Computed values

Task: estimate the r2SCAN meta-GGA result for Fe2TiGa in Fm-3m.
Answer: calculated bandgap energy 0.00 eV

Q: What does r2SCAN+rVV10 give for Cmc21 Zn2PN3(100) on Cmcm Ta3N5(110)?
A: The work of separation is 1.54 J/m^2, the d_min (film–substrate) is 1.98 Å and the interface dipole Δ is -0.0256 eV.